First-principles data

1. Hg3S2Se [P3m1], at 3 GPa: Stillinger-Weber (force field) G_H 22.30 GPa, Young's modulus E in the Hill approximation 60.60 GPa, C11 104.2 GPa, C12 57.06 GPa, C13 53.46 GPa, C33 107.7 GPa